Simulation summary

Compound  System  Theory  Remark  Thermochemical threshold energy at 0 K [eV]
gas-phase dissociative ionization e⁻ + Rh(acac)(chd) → Rh(acac)⁺ + chd + 2 e⁻  acac: acetylacetonato, chd: 1,3-cyclohexadiene  r2SCAN-D4//ωB97X-D3(BJ)  not checked against measurements  10.20
gas-phase dissociative electron attachment e⁻ + ZnMe(NiPr2) → ZnMe + NiPr2⁻  -  r2SCAN-D4//ωB97X-D3(BJ)  not checked against measurements  2.26
gas-phase dissociative ionization e⁻ + GaMe2F → GaMeF + CH3⁺ + 2 e⁻  -  CCSD(T)//ωB97X-D3(BJ)  not checked against measurements  13.06
ion-pair production in the gas phase (e + ZrF₂(OH)₂ → ZrF₂(OH)⁺ + OH⁻ + e)  -  CCSD(T)//ωB97X-D3(BJ)  not checked against measurements  11.12
the gas-phase ion-pair formation e⁻ + GeH(SiH3) → GeH⁺ + SiH3⁻ + e⁻  -  ωB97M-V//ωB97X-D3(BJ)  not checked against measurements  8.66
the gas-phase ion-pair formation e⁻ + SnCl(OH)2 → SnCl(OH)⁺ + OH⁻ + e⁻  -  PBE0-D3(BJ)//ωB97X-D3(BJ)  not checked against measurements  9.83
dissociative attachment process e + HfOI → I⁻ + HfO in the gas phase  -  CCSD(T)//ωB97X-D3(BJ)  not checked against measurements  -0.32
gas-phase dissociative ionization e⁻ + TiCl(NMe2) → TiCl + NMe2⁺ + 2 e⁻  -  CCSD(T)//ωB97X-D3(BJ)  not checked against measurements; a ground state's spin is unsure; the ion is taken intact, though it has a lower isomer  12.77
gas-phase dissociative electron attachment e⁻ + SiF(OEt) → Si(OEt)⁻ + F  -  B2GP-PLYP-D3(BJ)//ωB97X-D3(BJ)  not checked against measurements  6.08
the gas-phase ion-pair formation e⁻ + GeH2(OH) → GeH2⁺ (as loosely held pieces) + OH⁻ + e⁻  -  r2SCAN-D4//ωB97X-D3(BJ)  not checked against measurements  10.58
gas-phase dissociative ionization e⁻ + GeCl2(NMe3) → GeCl2⁺ + NMe3 + 2 e⁻  -  ωB97M-V//ωB97X-D3(BJ)  not checked against measurements  11.27
gas-phase dissociative electron attachment e⁻ + nPrCHO → CH2CH2CHO + CH3⁻  parent molecule: butanal  ωB97M-V//ωB97X-D3(BJ)  not checked against measurements  3.73
gas-phase reaction e + MoCl₂ → MoCl + Cl⁺ + 2e  -  ωB97M-V//ωB97X-D3(BJ)  not checked against measurements  16.93
gas-phase reaction e + RuO₂Br → RuOBr + O⁺ + 2e  -  CCSD(T)//ωB97X-D3(BJ)  not checked against measurements; some of this molecule's thresholds have a large triples correction; a ground state's spin is unsure  18.76
gas-phase dissociative electron attachment e⁻ + Fe(CO)4(CNMe) → Fe(CO)4⁻ + CNMe  CNMe: methyl isocyanide  ωB97M-V//ωB97X-D3(BJ)  not checked against measurements; the double hybrid and the other functionals disagree  -0.35
gas-phase dissociative ionization e⁻ + AlH2(iBu) → AlH(iBu) + H⁺ + 2 e⁻  -  ωB97M-V//ωB97X-D3(BJ)  not checked against measurements  17.11
the gas-phase dissociative ionization e⁻ + ZrCl(NH2) → Zr(NH2)⁺ + Cl + 2 e⁻  -  PBE0-D3(BJ)//ωB97X-D3(BJ)  not checked against measurements; a ground state's spin is unsure  11.23
gas-phase reaction e + AsHI → AsI + H⁺ + 2e  -  r2SCAN-D4//ωB97X-D3(BJ)  not checked against measurements  16.33
the gas-phase ion-pair formation e⁻ + AlH2(iBu) → AlH(iBu)⁺ + H⁻ + e⁻  -  r2SCAN-D4//ωB97X-D3(BJ)  not checked against measurements  8.95
gas-phase dissociative electron attachment e⁻ + AlH2Ph → AlHPh + H⁻  -  r2SCAN-D4//ωB97X-D3(BJ)  not checked against measurements  2.78
reaction Bi(SiH₃)₃(g) + e⁻ → Bi(SiH₃)₂(g) + SiH₃⁺(g) + 2e⁻  -  r2SCAN-D4//ωB97X-D3(BJ)  not checked against measurements  10.46
dissociative ionization of gas-phase S₃ by electron impact to give S₂⁺ + S + 2e⁻  parent molecule: trisulfur  PBE0-D3(BJ)//ωB97X-D3(BJ)  not checked against measurements  12.12
the gas-phase dissociative ionization e⁻ + SiBr(OMe)3 → Si(OMe)3⁺ + Br + 2 e⁻  -  r2SCAN-D4//ωB97X-D3(BJ)  not checked against measurements  10.54
gas-phase dissociative electron attachment e⁻ + RuCpCl → RuCp⁻ + Cl  -  PBE0-D3(BJ)//ωB97X-D3(BJ)  not checked against measurements; a ground state's spin is unsure  4.33